With LAK on r2SCAN geometries, we obtain for an O atom (bonded to 2 In, 1 Ga and 1 Zn at 2.00 to 2.19 Å) in amorphous 1:2:1 indium-gallium-zinc oxide (defect-free quenched configuration #8) (remark: such values missed their lab check; a learned potential made the glass) a nuclear quadrupole coupling constant C_Q of ¹⁷O of 1.64 MHz.
Calculations on an O atom (bonded to 4 In; 2.80 Å from the defect) at an O vacancy (charge 0; the missing O was bonded to 2 In and 1 Zn; nearest metals In at 1.2 Å, In at 2.1 Å, Zn at 2.2 Å, Zn at 3.1 Å and In at 3.4 Å) in amorphous In-Zn oxide (In:Zn = 5:1) with HSE06 on r2SCAN geometries (remark: such values missed their lab check; a learned potential made the glass) yield a nuclear quadrupole coupling constant C_Q of ¹⁷O of 2.34 MHz.
Calculations on an O atom (bonded to 1 In and 3 Zn; 3.52 Å from the defect) at interstitial H (charge -1; as a hydroxyl; nearest metals Zn at 2.5 Å, Zn at 2.6 Å, Zn at 2.7 Å, Zn at 2.7 Å and Zn at 2.8 Å) in In-Zn-O in the amorphous phase (In:Zn at. ratio 1:3) with LAK on r2SCAN geometries (remark: such values missed their lab check; a learned potential made the glass; it may ionize in a larger cell; metals trap two of the electrons, and in HSE06 such forms are almost never as stable as charge +1; includes a lasting rearrangement of the glass) yield a nuclear quadrupole coupling constant C_Q of ¹⁷O of -1.59 MHz.
Calculations on an O atom (bonded to 1 In and 3 Zn; 3.86 Å from the defect) at interstitial H (charge +1; as a hydroxyl; nearest metals Zn at 2.3 Å, Zn at 2.4 Å, Zn at 2.5 Å, Ga at 2.8 Å and Zn at 2.8 Å) in amorphous 1:3:6 indium-gallium-zinc oxide with r²SCAN (remark: such values missed their lab check; a learned potential made the glass) yield a nuclear quadrupole coupling constant C_Q of ¹⁷O of -1.65 MHz and an electric-field-gradient (EFG) asymmetry η of 0.49.
Calculations on an O atom (bonded to 2 In, 1 Ga and 1 Zn; 2.80 Å from the defect) at an O vacancy (charge 0; the missing O was bonded to 1 In, 1 Ga and 1 Zn; nearest metals Zn at 1.5 Å, Ga at 1.7 Å, In at 2.5 Å, In at 3.1 Å and Ga at 3.4 Å) in amorphous 3:2:1 indium-gallium-zinc oxide with LAK on r2SCAN geometries (remark: such values missed their lab check; a learned potential made the glass) yield a nuclear quadrupole coupling constant C_Q of ¹⁷O of 1.25 MHz.
With LAK on r2SCAN geometries, we obtain for an O atom (bonded to 2 In and 1 Zn; 2.98 Å from the defect) at an O vacancy holding one H (charge -1; as H on metal; the missing O was bonded to 4 In; nearest metals In at 1.7 Å, In at 2.4 Å, In at 2.5 Å, In at 2.5 Å and Zn at 2.8 Å) in In-Zn-O in the amorphous phase (In:Zn at. ratio 2:1) (remark: such values missed their lab check; a learned potential made the glass; it may ionize in a larger cell; metals trap two of the electrons, and in HSE06 such forms are almost never as stable as charge +1; includes a lasting rearrangement of the glass) a nuclear quadrupole coupling constant C_Q of ¹⁷O of 4.48 MHz.
With HSE06 on r2SCAN geometries, we obtain for an O atom (neighbours Ga at 1.90 Å (which has 4 O), Zn at 1.99 Å (4 O), Zn at 2.15 Å (5 O), Zn at 2.21 Å (4 O); 2.55 Å from the defect) at an O vacancy (charge 0; the missing O was bonded to 2 Ga and 1 Zn; nearest metals Zn at 1.5 Å, Ga at 1.6 Å, Ga at 2.5 Å, Zn at 3.0 Å and Ga at 3.3 Å) in Ga-Zn-O in the amorphous phase (Ga:Zn at. ratio 1:1) (remark: such values missed their lab check; a learned potential made the glass) a nuclear quadrupole coupling constant C_Q of ¹⁷O of -4.88 MHz and an electric-field-gradient (EFG) asymmetry η of 0.50.
With HSE06 on r2SCAN geometries, we obtain for an O atom (bonded to 2 In and 2 Ga; 3.46 Å from the defect) at interstitial H (charge -1; as a hydroxyl; nearest metals Ga at 2.7 Å, Ga at 2.7 Å, In at 2.8 Å, In at 2.8 Å and Ga at 3.2 Å) in In-Ga-O in the amorphous phase (In:Ga at. ratio 3:1) (remark: such values missed their lab check; a learned potential made the glass; metals trap two of the electrons, and in HSE06 such forms are almost never as stable as charge +1; includes a lasting rearrangement of the glass) a nuclear quadrupole coupling constant C_Q of ¹⁷O of -3.14 MHz.